formula & case & theory & result \\
\hline
gaseous AlMe2(Me-amd)⁺ & doublet, cation of: (N,N'-dimethylacetamidinato)dimethylaluminium & ωB97X-D3(BJ) & energy of zero-point vibrations 5.509 eV \\
gaseous Ru(CO)(PH3)⁺ & doublet, cation of: carbonyl(phosphine)ruthenium & ωB97X-D3(BJ) & energy of zero-point vibrations 1.004 eV; lowest normal-mode frequency (harmonic) 72 1/cm; highest ν$_{harm}$ 2537 1/cm \\
gaseous AsHEt & name: ethylhydridoarsenic & ωB97X-D3(BJ) & energy of zero-point vibrations 1.975 eV \\
gaseous Mo(OMe)⁻ & quintet, anion of: methoxomolybdenum & ωB97X-D3(BJ) & energy of zero-point vibrations 1.091 eV; lowest normal-mode frequency (harmonic) 58 1/cm; highest ν$_{harm}$ 2988 1/cm \\